Computed values

clean Ru(0001) surface, reaction Ru(tmm)(CO)3 → C7H5O3Ru* + H* (by C-H scission; Ru(tmm)(CO)3 = tricarbonyl(trimethylenemethane)ruthenium) at a full inhibitor layer of 1-hexene (bound by BuCHCH2 → C6H11* + ½ H2; 4.4 per nm²), 1.57 nm² cell, gas at 10 Pa / transition-state theory on r2SCAN+rVV10 (remark: not checked against measurements; an unconfirmed saddle; the inhibitors move aside, over an unknown barrier; with estimated vibrations) / decadic logarithm of the rate coefficient in s⁻¹ for reaction out of the adsorbed state at 250 °C -6.8
clean Co(0001) surface, reaction [C4H9O3P]H* + Ru(EtCp)2 → [C4H9O3P]Ru(EtCp)* + EtCpH (Ru(EtCp)2 = bis(ethylcyclopentadienyl)ruthenium) at a full inhibitor layer of butylphosphonic acid (bound by BuPO3H2 → PC4H10O3* + ½ H2; 5.4 per nm²), 1.47 nm² cell, gas at 10 Pa / transition-state theory on rev-vdW-DF2//r2SCAN+rVV10 (remark: not checked against measurements; from a constrained structure, not a true saddle; with estimated vibrations) / decadic logarithm of the rate coefficient in s⁻¹ for reaction out of the adsorbed state at 250 °C -62.6
H-terminated Si(110) (one H per top-layer Si atom), reaction Si-H* + HfCl4 → Si-HfCl3* + HCl, 1.25 nm² cell, gas at 10 Pa / transition-state theory on ωB97M-V//r2SCAN+rVV10 (remark: r2SCAN+rVV10 missed its lab check on sticking probabilities; with estimated vibrations) / decadic logarithm of the rate coefficient in s⁻¹ for reaction out of the adsorbed state at 250 °C -9.3
(2×1) oxygen-covered W(110) surface (½ ML in threefold sites), reaction Hf(NMe2)4 → Hf(NMe2)3* + NMe2* (Hf(NMe2)4 = tetrakis(dimethylamido)hafnium) at a full inhibitor layer of aniline (bound by aniline → C6H6N* + ½ H2; 3.5 per nm²), less one molecule per cell,, 1.70 nm² cell, gas at 10 Pa / transition-state theory on optB88-vdW//r2SCAN+rVV10 (remark: not checked against measurements; from a constrained structure, not a true saddle; with estimated vibrations) / decadic logarithm of the rate coefficient in s⁻¹ for reaction out of the adsorbed state at 250 °C -5.1
dehydrated amorphous SiO<sub>2</sub> with 1.4 free OH groups per nm² and strained, exposed Si atoms, reaction O-H* + HfCl4 → O-HfCl3* + HCl, 1.45 nm² cell, gas at 10 Pa / transition-state theory on HSE06-D3(BJ)//r2SCAN+rVV10 (remark: r2SCAN+rVV10 missed its lab check on sticking probabilities; a lower path may exist; one patch of a glass that a learned potential made; the slab has a lower form; with estimated vibrations) / decadic logarithm of the rate coefficient in s⁻¹ for reaction out of the adsorbed state at 250 °C 4.4
monoclinic HfO<sub>2</sub>(-111) hydroxylated to 2.3 OH/nm² at terminal sites and 2.3 OH/nm² at bridging sites, reaction O-H* + HfCl4 → O-HfCl3* + HCl at a full inhibitor layer of (dimethylamino)trimethylsilane (bound by SiMe3(NMe2) + H* → SiC3H9* + C2H7N; 3.1 per nm²), 1.31 nm² cell, gas at 10 Pa / transition-state theory on ωB97M-V//r2SCAN+rVV10 (remark: not checked against measurements; a higher saddle may lie on the way; an unconfirmed saddle; with estimated vibrations) / decadic logarithm of the rate coefficient in s⁻¹ for reaction out of the adsorbed state at 250 °C -15.6
clean Cu(111) surface, reaction [C6H13S]* + Ru(tmm)(CO)3 → [C6H13S]Ru(tmm)(CO)2* + CO (Ru(tmm)(CO)3 = tricarbonyl(trimethylenemethane)ruthenium) at a full inhibitor layer of hexanethiol (bound by HexSH → C6H13S* + ½ H2; 6.1 per nm²), 1.48 nm² cell, gas at 10 Pa / transition-state theory on optB88-vdW//r2SCAN+rVV10 (remark: not checked against measurements; a structure isn't fully relaxed; from a constrained structure, not a true saddle; its electronic state is in doubt; with estimated vibrations) / decadic logarithm of the rate coefficient in s⁻¹ for reaction out of the adsorbed state at 250 °C -80.5
TiN(100) (clean surface), reaction [C2H3O2]* + RuCpEt(CO)2 → [C2H3O2]Ru(C5H5)Et(CO)* + CO (RuCpEt(CO)2 = dicarbonyl(cyclopentadienyl)(ethyl)ruthenium) at a full inhibitor layer of acetic acid (bound by AcOH → C2H3O2* + ½ H2; 5.6 per nm²), less one molecule per cell,, 1.78 nm² cell, gas at 10 Pa / transition-state theory on optB88-vdW//r2SCAN+rVV10 (remark: not checked against measurements; from a constrained structure, not a true saddle; with estimated vibrations) / decadic logarithm of the rate coefficient in s⁻¹ for reaction out of the adsorbed state at 250 °C -21.3
amorphous Al<sub>2</sub>O<sub>3</sub> with 7.2 OH/nm², reaction O-[C4H12NSi]* + MoO2(acac)2 → O-MoO(acac)2(O[C4H12NSi])* (MoO2(acac)2 = bis(acetylacetonato)dioxomolybdenum) at a full inhibitor layer of bis(dimethylamino)dimethylsilane (bound by SiMe2(NMe2)2 + H* → SiC4H12N* + C2H7N; 1.8 per nm²), 1.11 nm² cell, gas at 10 Pa / transition-state theory on HSE06-D3(BJ)//r2SCAN+rVV10 (remark: not checked against measurements; crowded by its periodic images; one patch of a glass that a learned potential made; the slab has a lower form; with estimated vibrations) / decadic logarithm of the rate coefficient in s⁻¹ for reaction out of the adsorbed state at 250 °C -18.7
amorphous MoO<sub>3</sub> with an OH density of 4.1 nm⁻², as a model of native Mo oxide, reaction O-[C4H12NSi]* + MoCl5 → O-MoCl4* + [C4H12NSi]Cl at a full inhibitor layer of bis(dimethylamino)dimethylsilane (bound by SiMe2(NMe2)2 + H* → SiC4H12N* + C2H7N; 2.0 per nm²), less one molecule per cell,, 1.46 nm² cell, gas at 10 Pa / transition-state theory on rev-vdW-DF2//r2SCAN+rVV10 (remark: not checked against measurements; an unconfirmed saddle; one patch of a glass that a learned potential made; with estimated vibrations) / decadic logarithm of the rate coefficient in s⁻¹ for reaction out of the adsorbed state at 400 °C 0.8
wurtzite CoO(0001) with 5.7 bridging OH per nm² (a model of cobalt's native oxide), reaction O-[C6H11]* + Hf(NMe2)4 → O-Hf(NMe2)3* + [C6H11]NMe2* (Hf(NMe2)4 = tetrakis(dimethylamido)hafnium) at a full inhibitor layer of 3-hexyne (bound by hexyne + H* → C6H11*; 2.8 per nm²), less one molecule per cell,, 1.40 nm² cell, gas at 10 Pa / transition-state theory on HSE06-D3(BJ)//r2SCAN+rVV10 (remark: not checked against measurements; an unconfirmed saddle; with estimated vibrations) / decadic logarithm of the rate coefficient in s⁻¹ for reaction out of the adsorbed state at 250 °C -8.9
β-Si<sub>3</sub>N<sub>4</sub>(0001) (surface groups per nm²: 6.0 Si-H, 6.0 NH), reaction Si-H* + Hf(NMe2)4 → Si-NMe2* + HfH(NMe2)3 (Hf(NMe2)4 = tetrakis(dimethylamido)hafnium), 1.50 nm² cell, gas at 10 Pa / transition-state theory on optB88-vdW//r2SCAN+rVV10 (remark: r2SCAN+rVV10 missed its lab check on sticking probabilities; with estimated vibrations) / decadic logarithm of the rate coefficient in s⁻¹ for reaction out of the adsorbed state at 250 °C -3.3
hydroxylated monoclinic ZrO2(-111), with 4.5 bridging OH per nm², carrying the product of Ru(chd)(CO)3 → Ru(chd)(CO)2* + CO, reaction Ru(chd)(CO)2* + H2 → RuH(CO)2(chd·H)*, 1.33 nm² cell, gas at 10 Pa / transition-state theory on HSE06-D3(BJ)//r2SCAN+rVV10 (remark: not checked against measurements; other bonds change too; the adsorbed and transition states count from slightly different forms of the surface; the reference surface relaxed to a lower form; the saddle may be that of another motion; with estimated vibrations) / decadic logarithm of the rate coefficient in s⁻¹ for reaction out of the adsorbed state at 250 °C 4.1
clean Mo(110) surface, reaction Ta(NtBu)(NMe2)3 → Ta(NtBu)(NMe2)2* + NMe2* (Ta(NtBu)(NMe2)3 = (tert-butylimido)tris(dimethylamido)tantalum) at a full inhibitor layer of (dimethylamino)trimethylsilane (bound by SiMe3(NMe2) → SiC5H14N* + ½ H2; 2.0 per nm²), 1.54 nm² cell, gas at 10 Pa / transition-state theory on rev-vdW-DF2//r2SCAN+rVV10 (remark: not checked against measurements; from a constrained structure, not a true saddle; the inhibitors move aside, over an unknown barrier; with estimated vibrations) / decadic logarithm of the rate coefficient in s⁻¹ for reaction out of the adsorbed state at 250 °C -7.9
hydroxylated (0001) surface of wurtzite ZnO with 5.6 bridging OH groups per nm², reaction MoCl5 → MoCl4* + Cl* at a full inhibitor layer of aniline (bound by aniline + OH* → C6H6N* + H2O; 4.9 per nm²), 1.44 nm² cell, gas at 10 Pa / transition-state theory on HSE06-D3(BJ)//r2SCAN+rVV10 (remark: not checked against measurements; a structure isn't fully relaxed; from a constrained structure, not a true saddle; the adsorbed precursor is ionized, so this holds only at about one per cell; the polar slab has an unscreened field; with estimated vibrations) / decadic logarithm of the rate coefficient in s⁻¹ for reaction out of the adsorbed state at 400 °C -43.1
bare NiAl(110), reaction Hf(MeCp)2Me(OMe) → Hf(MeCp)2Me* + OMe* (Hf(MeCp)2Me(OMe) = methoxo(methyl)bis(methylcyclopentadienyl)hafnium), 0.92 nm² cell, gas at 10 Pa / transition-state theory on optB88-vdW//r2SCAN+rVV10 (remark: r2SCAN+rVV10 missed its lab check on sticking probabilities; a lower path may exist; crowded by its periodic images; with estimated vibrations) / decadic logarithm of the rate coefficient in s⁻¹ for reaction out of the adsorbed state at 250 °C 0.7
clean (001) surface of C54-type TiSi<sub>2</sub>, reaction Hf(NMe2)4 → C8H23HfN4* + H* (by C-H scission; Hf(NMe2)4 = tetrakis(dimethylamido)hafnium) at a full inhibitor layer of bis(dimethylamino)dimethylsilane (bound by SiMe2(NMe2)2 → SiC4H12N* + C2H6N*; 1.3 per nm²), 1.57 nm² cell, gas at 10 Pa / transition-state theory on rev-vdW-DF2//r2SCAN+rVV10 (remark: not checked against measurements; the slab has a lower form; with estimated vibrations) / decadic logarithm of the rate coefficient in s⁻¹ for reaction out of the adsorbed state at 250 °C -5.6 / base-10 logarithm of the reactive sticking coefficient, 250 °C -20.0